DFT-HSE06 gives the (Cd_Ga + Fe_Ga) complex in wurtzite GaN (charge 0, spin 2, about C1 symmetry, nucleus: Ga with 4 N at 1.93 to 1.96 Å, 3.23 Å from the atom with the most spin) (remark: the isotropic part lacks core polarization) a principal ⁶⁹Ga hyperfine value (smallest in size) of 20.6 MHz, a principal ⁶⁹Ga hyperfine value (middle in size) of 21.1 MHz and a principal ⁶⁹Ga hyperfine value (largest in size) of 26.5 MHz.
DFT-HSE06 predicts that N on O's site next to Sn on Ga's site in β-Ga2O3 (C2/m) (charge +1, spin 1/2, on the Ga site with 6 O at a mean 2.00 Å and the O site with 3 Ga at a mean 1.87 Å, about Cs symmetry, nucleus: Ga with 4 O at 1.82 to 1.89 Å, 3.46 Å from the atom with the most spin, mean of 2 alike) (remark: the isotropic part lacks core polarization) has a principal ⁶⁹Ga hyperfine value (smallest in size) of -6.68 MHz, a principal ⁶⁹Ga hyperfine value (middle in size) of -7.64 MHz and a principal ⁶⁹Ga hyperfine value (largest in size) of -7.82 MHz.
DFT-HSE06 gives the point defect Ptᵢ in zinc-blende GaAs (charge +1, spin 1/2, about C1 symmetry, nucleus: Ga with 4 As at 2.44 to 2.46 Å, 2.44 Å from the atom with the most spin) (remark: the isotropic part lacks core polarization) a principal ⁶⁹Ga hyperfine value (smallest in size) of -42.7 MHz, a principal ⁶⁹Ga hyperfine value (middle in size) of -43.3 MHz and a principal ⁶⁹Ga hyperfine value (largest in size) of -47.5 MHz.